Simulation summary

amorphous SiO2 with 4.1 OH per nm², band of the torsion of OH bonded to Si (mixed with the motion of the slab's own bonds; skeletal bend at Si bonded to four O; one mode per cell) at the reacting site before the step O-H* + (O)2Hf(NEtMe)2* → (O)3Hf(NEtMe)* + HNEtMe (earlier: Hf(NEtMe)4 binds at O-H and loses NEtMe as HNEtMe, then the grafted group loses NEtMe as HNEtMe to another O-H), 1.5 nm² cell by r2SCAN+rVV10 (remark: one small patch, and a learned potential made the glass; less sure, as it couples to atoms that were held) -> relative weight of the specified vibration in the band 47 %